Computed values

VN in No. 187, Agᵢ diffusion by r2SCAN => net Bader charge of the Ag atom in the transition state 0.31 e, magnetic moment of Ag at the transition state 0 μ_B, relaxation volume at the saddle point 25.6 Å^3, shortest Ag–N separation in the transition-state geometry 1.90 Å, shortest Ag–V separation in the transition-state geometry 2.13 Å
ZrN in No. 225, additional atom of silver, having replaced one N by kick-out, that N pushed off its site by r2SCAN => net Bader charge of silver -0.98 e, Ag magnetic moment 0 μ_B, defect relaxation volume 26.9 Å^3, shortest silver-nitrogen distance 2.05 Å, shortest silver-zirconium distance 2.48 Å
Ag_i in amorphous Pd₈₀Si₂₀, largest-void insertion with ionic relaxation, mean of the per-site values by r2SCAN (remark: a learned potential made the glass) => electrons lost by Ag at the lowest-barrier hop's transition state (Bader analysis) 0.10 e, volume enclosed by the zero-flux surfaces around Ag at the lowest-barrier hop's saddle point 15.7 Å^3, Ag magnetic moment at the saddle point of the easiest hop 0 μ_B, distance between Ag and the closest neighboring atom at the saddle point of the lowest-barrier jump 2.59 Å
H-free amorphous silicon oxycarbide (9% C) with one extra Ag atom, defect charge -1, energetically preferred site of each cell, arithmetic mean over cells by r2SCAN (remark: the glass is a bond-switching model) => Ag Bader charge 0.07 e, total spin magnetic moment 0.0 μ_B
an extra Ag atom in hydrogenated amorphous silicon carbonitride (SiCN:H) with 39% H, charge -1, mean over cells' lowest sites by r2SCAN (remark: the glass is a bond-switching model) => Ag Bader charge 0.11 e, total spin magnetic moment 0.0 μ_B
an extra Ag atom in organosilicate glass (SiCOH) with one methyl group to each Si, charge 0, mean over cells' lowest sites by r2SCAN (remark: the glass is a bond-switching model) => Ag Bader charge 0.09 e, total spin magnetic moment 1 μ_B
NiSi₂ in No. 225, additional atom of silver, having replaced one Si by kick-out, that Si pushed off its site by r2SCAN => net Bader charge of silver -0.20 e, Ag magnetic moment 0 μ_B, defect relaxation volume 20.4 Å^3, shortest silver-silicon distance 2.48 Å, shortest silver-nickel distance 2.53 Å
an extra Ag atom in amorphous TiB2, relaxed from the largest voids, mean over sites by r2SCAN (remark: a learned potential made the glass) => Bader partial charge of silver at rest, not at the saddle point -0.14 e, atomic volume of Ag at its relaxed site from Bader analysis 16.3 Å^3, magnetic moment of Ag at its equilibrium site 0 μ_B, minimum interatomic distance to Ag at its resting site 2.21 Å